Calculated properties

GGA-PBEsol gives Hf3Co2CuAu2 (Ama2) a volume of 16.0 Å³/atom.
GGA-PBEsol predicts that a neutral Fe-on-Mn antisite (4-fold site) in FeMn2S4 (Cm) (28-atom cell, from the pure elements) has a defect formation energy of 0.20 eV.